DFT results

Task: estimate the r2SCAN result for Zr5As2Te4 (R-3m).
Answer: shear modulus 27 GPa and tensile modulus 68 GPa

Q: What does an independent-particle absorption spectrum (r2SCAN+U, shifted to HSE06's gap) give for pyrochlore Mn2In2O7 (gap: HSE06, wavelength: 589, thickness: 200)?
A: The calculated blueshift of the optical absorption onset from the electronic band gap is 0.59 eV, the refractive index at a wavelength of 589 nm is 2.61 and the birefringence value (Δn) at λ = 589 nm is 0.000.

Q: What does HSE06+D3 give for ordered BeTe0.5S0.5 (I-42d)?
A: The calculated minimum vertical gap between the valence and conduction bands is 2.87 eV, the calculated band gap in the presence of spin-orbit coupling is 2.73 eV, the calculated density is 4.29 g/cm3 and the E_hull (compound itself excluded from the hull) is 62 meV atom⁻¹.

Task: estimate the r2SCAN result for a (001)-oriented surface of Ba2HfS4 (I4/mmm).
Answer: surface formation energy 0.39 J/m2

Task: estimate the isotropic Eliashberg theory in r2SCAN result for Sm2Pt3Ga5 (Ibam).
Answer: r2SCAN superconducting transition temperature from isotropic Eliashberg theory 1.6 K

Q: What does HSE06 with spin-orbit coupling, on the junction's k-mesh give for Sr2GaSbO6 (I4/m)?
A: The calculated band gap of the junction material with spin-orbit coupling is 3.34 eV.

Q: What does r2SCAN give for HgCd2S3 (Cc)?
A: The λ (r2SCAN, 0.1 holes/atom) is 0.19, the ω_log (r2SCAN, 0.1 holes/atom) is 7.6 meV, the superconducting T_c from an anisotropic r2SCAN calculation at a hole concentration of 0.1 per atom is 0.0 K and the r2SCAN-calculated critical temperature for superconductivity at a hole doping level of 0.1 per atom is 0.0 K.

Q: What does r2SCAN give for Sc4GeTe4 (C2/m)?
A: The mean free path above which phonons carry half of the heat at 300 K (Boltzmann transport, r²SCAN) is 58.4 nm, the relative weight of four-phonon processes in the scattering of heat-conducting phonons at 300 K (r2SCAN Boltzmann transport) is 4.8 % and the r2SCAN gain in phonon thermal conductivity at 300 K with all elements monoisotopic is 2.28 %.

Q: What does r2SCAN give for Y5Si4 (Cmce) (remark: the magnetic order is undecided)?
A: The total magnetic moment per atom is 0.06 μB per atom.

Q: What does r2SCAN+rVV10 give for Hg3BeTe4 (P-43m)?
A: The r2SCAN phonon thermal conductivity in the a direction at 300 K from Boltzmann transport theory is 0.77 W/mK, the κ_lat,b (300 K, BTE, r2SCAN) is 0.77 W/mK, the r2SCAN BTE lattice thermal conductivity along c at 300 K is 0.77 W/mK, the mean free path above which phonons carry half of the heat at 300 K (Boltzmann transport, r²SCAN) is 31.4 nm, the mean κ_lat at 300 K with no phonon–isotope scattering (r2SCAN phonon BTE) is 0.77 W/mK and the relative weight of four-phonon processes in the scattering of heat-conducting phonons at 300 K (r2SCAN Boltzmann transport) is 32.4 %.

Task: estimate the linear response in r2SCAN result for MoCuZn2 (P4/mmm) (spin-orbit: if heavy).
Answer: r2SCAN e-ph coupling parameter λ (incl. SOC correction, if any) 0.17

Task: estimate the r2SCAN+rVV10 result for a (130)-oriented surface of silver sulphide (Cmcm).
Answer: surface formation energy 0.65 J/m2